First-principles data

When HoPt2 in Fd-3m is calculated with PBE, the formation energy is -1.1 eV per atom.
When KBaAs in P4/nmm is calculated with r²SCAN+rVV10, the formation energy is -1.0 eV per atom.
We ran r²SCAN+rVV10 on SmBi₄ in P4/nbm and found that its formation energy is -0.2 eV per atom.
We ran r²SCAN on CsPSO6 in P21/m and found that its formation energy is -1.9 eV per atom.
When CsNaFe₂O₄ in R3̄ is calculated with r²SCAN+U, the formation energy is -1.7 eV per atom.
We ran r²SCAN on Li5Pt2H12 in R-3m and found that its formation energy is -0.4 eV per atom.
We ran r²SCAN+U on Li₂CoO₃ in C2/c and found that its formation energy is -1.7 eV per atom.
When RbTaSe₃ in Cmc2₁ is calculated with HSEsol, the formation energy is -1.1 eV per atom.